Simulation summary

transition-state theory on ωB97M-V//r2SCAN+rVV10 run on β-Si3N4(0001) with 6.0 F and 6.0 NH per nm², ligand transfer F* + SiCl2(CH3)2 → Cl* + SiFCl(CH3)2, which hands Cl to a top Si atom (originally bonded to 3 N and 1 F), 1.50 nm² cell (remark: r2SCAN+rVV10 missed its lab check on barriers) finished: log10 of the reaction rate per free site (s⁻¹) from the gas at 1 Torr and 150 °C = -21.4, log10 of the reaction rate per free site (s⁻¹) from the gas at 1 Torr and 250 °C = -17.3, log10 of the reaction rate per free site (s⁻¹) from the gas at 1 Torr and 350 °C = -14.5, log10 of the kinetic constant in s⁻¹ for the adsorbed molecule passing over the barrier at 150 °C = -14.4, log10 of the kinetic constant in s⁻¹ for the adsorbed molecule passing over the barrier at 250 °C = -9.5, log10 of the kinetic constant in s⁻¹ for the adsorbed molecule passing over the barrier at 350 °C = -6.2
transition-state theory on rev-vdW-DF2//r2SCAN+rVV10 run on α-cristobalite SiO2(101) with 4.9 single silanols per nm², reaction O-WF4(OH)* + H2O → O-WF3(OH)2* + HF (co-reactant's ligand exchange; following O-H* + WF6 → O-WF5* + HF and then O-WF5* + H2O → O-WF4(OH)* + HF; the grafted W is bonded to one O of the surface), 1.63 nm² cell (remark: r2SCAN+rVV10 missed its lab check on barriers) finished: log10 of the reaction rate per free site (s⁻¹) from the gas phase at 1 Torr and 100 °C = -4.7, log10 of the reaction rate per free site (s⁻¹) from the gas phase at 1 Torr and 200 °C = -3.4, log10 of the reaction rate per free site (s⁻¹) from the gas phase at 1 Torr and 300 °C = -2.6, log10 of the reaction rate per free site (s⁻¹) from the gas phase at 1 Torr and 400 °C = -2.0, base-10 log of the elementary-step rate constant, in s⁻¹, from the adsorbed initial state at 100 °C = -3.6, base-10 log of the elementary-step rate constant, in s⁻¹, from the adsorbed initial state at 200 °C = -0.1
transition-state theory on HSE06-D3(BJ)//r2SCAN+rVV10 with a ωB97M-V cluster correction run on H-covered Ge(111) with one adatom bound to each topmost Ge, etch step (*Ge)2GeF2 + H2O(g) → (*Ge)GeF2(OH) + *GeH (H2O breaking the Ge-Ge back bond; once the site has reacted with 1 HF), supercell cross-section 1.25 nm² (remark: r2SCAN+rVV10 missed its lab check on barriers) finished: log10 of the reaction rate per free site in s⁻¹ from the gas phase at 1 Torr and 25 °C = -19.9, log10 of the reaction rate per free site in s⁻¹ from the gas phase at 1 Torr and 250 °C = -10.4, log10 of the reaction rate per free site in s⁻¹ from the gas phase at 1 Torr and 600 °C = -5.2, log base 10 of the per-second reaction rate constant of the adsorbed species at 25 °C = -14.9, log base 10 of the per-second reaction rate constant of the adsorbed species at 250 °C = -3.6, log base 10 of the per-second reaction rate constant of the adsorbed species at 600 °C = 2.4
transition-state theory on HSE06-D3(BJ)//r2SCAN+rVV10 with a ωB97M-V cluster correction run on Si(111), with one OH on each top Si atom, reaction O-H* + AlMe3 → O-AlMe2* + CH4 (first ligand exchange), slab area 1.15 nm² per cell (remark: r2SCAN+rVV10 missed its lab check on barriers) finished: log10 of the reaction rate per free site (s⁻¹) from the gas phase at 1 Torr and 300 °C = 3.9, log10 of the reaction rate per free site (s⁻¹) from the gas phase at 1 Torr and 400 °C = 3.2, base-10 log of the elementary-step rate constant, in s⁻¹, from the adsorbed initial state at 100 °C = 5.8, base-10 log of the elementary-step rate constant, in s⁻¹, from the adsorbed initial state at 200 °C = 7.3, base-10 log of the elementary-step rate constant, in s⁻¹, from the adsorbed initial state at 300 °C = 8.2, base-10 log of the elementary-step rate constant, in s⁻¹, from the adsorbed initial state at 400 °C = 8.9